DFT results

r2SCAN gives BaIn2Al2 (I4/mmm) a stiffness matrix element C11 of 79.4 GPa, a stiffness matrix element C12 of 31.4 GPa, a stiffness matrix element C13 of 27.7 GPa, a stiffness matrix element C33 of 101 GPa, a stiffness matrix element C44 of 37.3 GPa and a stiffness matrix element C66 of 30.7 GPa.
r2SCAN predicts that monoclinic AlMn8CrTa2 (Cm) has a stiffness matrix element C11 of 201 GPa, a stiffness matrix element C12 of 10.4 GPa, a stiffness matrix element C13 of 36.1 GPa, a stiffness matrix element C22 of 198 GPa, a stiffness matrix element C23 of 17.3 GPa and a stiffness matrix element C33 of 232 GPa.
r2SCAN gives hexagonal Sn3Rh6CaSi (P-6m2) a stiffness matrix element C11 of 239 GPa, a stiffness matrix element C12 of 123 GPa, a stiffness matrix element C13 of 127 GPa, a stiffness matrix element C33 of 226 GPa and a stiffness matrix element C44 of 92.2 GPa.
r2SCAN gives monoclinic Au2Ho7Te2 (C2/m) a stiffness matrix element C11 of 122 GPa, a stiffness matrix element C12 of 43.9 GPa, a stiffness matrix element C13 of 40.7 GPa, a stiffness matrix element C22 of 99.4 GPa, a stiffness matrix element C23 of 45.0 GPa and a stiffness matrix element C33 of 111 GPa.
r2SCAN gives TaCuAl (Amm2) a stiffness matrix element C11 of 335 GPa, a stiffness matrix element C12 of 106 GPa, a stiffness matrix element C13 of 114 GPa, a stiffness matrix element C22 of 332 GPa, a stiffness matrix element C23 of 100 GPa and a stiffness matrix element C33 of 347 GPa.
r2SCAN gives Mg6ZnGa2 (C2/m) a stiffness matrix element C44 of 22.2 GPa, a stiffness matrix element C55 of 13.8 GPa, a stiffness matrix element C66 of 25.0 GPa, a stiffness matrix element C15 of 10.9 GPa, a stiffness matrix element C25 of -9.5 GPa and a stiffness matrix element C35 of -5.6 GPa.
r2SCAN+rVV10 gives Mg2GeSe4 (I-42m) a stiffness matrix element C11 of 48.3 GPa, a stiffness matrix element C12 of 19.5 GPa, a stiffness matrix element C13 of 29.2 GPa, a stiffness matrix element C33 of 36.0 GPa, a stiffness matrix element C44 of 21.7 GPa and a stiffness matrix element C66 of 12.8 GPa.
r2SCAN gives monoclinic Sn2Zn2Ba3 (C2/m) a stiffness matrix element C11 of 42.6 GPa, a stiffness matrix element C12 of 19.7 GPa, a stiffness matrix element C13 of 23.9 GPa, a stiffness matrix element C22 of 41.9 GPa, a stiffness matrix element C23 of 21.6 GPa and a stiffness matrix element C33 of 48.4 GPa.
r2SCAN gives monoclinic Cd2P3Cl (C2/c) a stiffness matrix element C44 of 26.7 GPa, a stiffness matrix element C55 of 22.7 GPa, a stiffness matrix element C66 of 32.9 GPa, a stiffness matrix element C15 of -6.2 GPa, a stiffness matrix element C25 of -5.4 GPa and a stiffness matrix element C35 of -6.7 GPa.
r2SCAN gives monoclinic GaZn2Cu6 (C2/m) a stiffness matrix element C44 of 69.5 GPa, a stiffness matrix element C55 of 35.3 GPa, a stiffness matrix element C66 of 78.7 GPa, a stiffness matrix element C15 of 41.2 GPa, a stiffness matrix element C25 of -5.7 GPa and a stiffness matrix element C35 of -31.9 GPa.
r2SCAN+rVV10 gives C7H10N2 (P21/c) a stiffness matrix element C11 of 20.9 GPa, a stiffness matrix element C12 of 6.6 GPa, a stiffness matrix element C13 of 7.4 GPa, a stiffness matrix element C22 of 17.4 GPa, a stiffness matrix element C23 of 12.1 GPa and a stiffness matrix element C33 of 15.8 GPa.
r2SCAN gives monoclinic Y2SiS5 (P2_1/c) a stiffness matrix element C44 of 30.8 GPa, a stiffness matrix element C55 of 31.4 GPa, a stiffness matrix element C66 of 39.0 GPa, a stiffness matrix element C15 of -11.0 GPa, a stiffness matrix element C25 of 8.6 GPa and a stiffness matrix element C35 of 1.9 GPa.
r2SCAN predicts that tetragonal Ti2Lu2O5Se2 (I4/mmm) has a stiffness matrix element C11 of 240 GPa, a stiffness matrix element C12 of 62.7 GPa, a stiffness matrix element C13 of 48.7 GPa, a stiffness matrix element C33 of 36.6 GPa, a stiffness matrix element C44 of 45.8 GPa and a stiffness matrix element C66 of 103 GPa.
r2SCAN predicts that Pd8ZnSb2 (Immm) has a stiffness matrix element C44 of 62.1 GPa, a stiffness matrix element C55 of 58.4 GPa and a stiffness matrix element C66 of 57.8 GPa.
r2SCAN+U predicts that orthorhombic titanium sesquioxide (Ti2O3) (Immm) has a stiffness matrix element C11 of 274 GPa, a stiffness matrix element C12 of 105 GPa, a stiffness matrix element C13 of 157 GPa, a stiffness matrix element C22 of 443 GPa, a stiffness matrix element C23 of 117 GPa and a stiffness matrix element C33 of 231 GPa.
r2SCAN predicts that hexagonal AlCuPdZr (P6_3mc) has a stiffness matrix element C11 of 228 GPa, a stiffness matrix element C12 of 113 GPa, a stiffness matrix element C13 of 92.6 GPa, a stiffness matrix element C33 of 255 GPa and a stiffness matrix element C44 of 52.8 GPa.
r2SCAN gives Sc5Ge2Sb2 (Cmce) a stiffness matrix element C44 of 36.4 GPa, a stiffness matrix element C55 of 54.0 GPa and a stiffness matrix element C66 of 30.7 GPa.
r2SCAN gives hexagonal Y15Si9C (P6_3mc) a stiffness matrix element C11 of 176 GPa, a stiffness matrix element C12 of 38.1 GPa, a stiffness matrix element C13 of 41.0 GPa, a stiffness matrix element C33 of 97.0 GPa and a stiffness matrix element C44 of 53.8 GPa.
r2SCAN+rVV10 predicts that C7H4OCl2 (P21) has a stiffness matrix element C46 of -4.2 GPa.
r2SCAN predicts that L21 GaMnIr2 has a stiffness matrix element C11 of 307 GPa, a stiffness matrix element C12 of 203 GPa and a stiffness matrix element C44 of 137 GPa.
r2SCAN gives monoclinic Ta3ZrLaO11 (C2) a stiffness matrix element C11 of 206 GPa, a stiffness matrix element C12 of 156 GPa, a stiffness matrix element C13 of 116 GPa, a stiffness matrix element C22 of 229 GPa, a stiffness matrix element C23 of 114 GPa and a stiffness matrix element C33 of 376 GPa.
r2SCAN predicts that tetragonal PdRh2Hf (P4/mmm) has a stiffness matrix element C11 of 328 GPa, a stiffness matrix element C12 of 165 GPa, a stiffness matrix element C13 of 178 GPa, a stiffness matrix element C33 of 322 GPa, a stiffness matrix element C44 of 141 GPa and a stiffness matrix element C66 of 137 GPa.
r2SCAN+rVV10 gives orthorhombic potassium tetrathiophosphate (K3PS4) (Pnma) a stiffness matrix element C44 of 11.6 GPa, a stiffness matrix element C55 of 11.2 GPa and a stiffness matrix element C66 of 15.5 GPa.
r2SCAN predicts that K2PbO3 (Cmc21) has a stiffness matrix element C44 of 22.1 GPa, a stiffness matrix element C55 of 10.4 GPa and a stiffness matrix element C66 of 15.0 GPa.